Simulation summary

W diffusion along the Σ5 (001) twist grain boundary in bcc Mo; r2SCAN meta-GGA (remark: this method missed its lab check); E_seg relative to the most stable bulk Mo site (negative = bound): 0.03 eV